First-principles data

compound; space group; system; experimental value; functional; remark; result
ε-TaN; P-62m; +1% equibiaxial strain in (0001); unstrained TaN (ε, hexagonal, P-62m): a = 5.185, c = 2.908 Å (powder, Debye-Scherrer X-ray diffraction), density = 13800 kg/m³; DFT (PBEsol); -; "lattice constant a 5.229 Å; lattice constant c 2.880 Å; density 14.24 g/cm³; mean distance to the nearest neighbour 2.087 Å; shortest distance from N to its first shell of neighbours 2.049 Å; longest distance from N to its first shell of neighbours 2.161 Å"
Al6 Co2 Pt1; P4/mmm; 4 GPa; -; DFT (PBE); -; volume 15.4 Å³ per atom
ordered Hf0.25Zr0.75N; Pm-3m; -; -; SevenNet-0 (machine-learned potential); without LO-TO splitting; top optical phonon 358 cm⁻¹
CSi9; Cm; -2.4% uniaxial strain along [001]; -; GFN1-xTB (tight binding); -; volume 19.1 Å³ per atom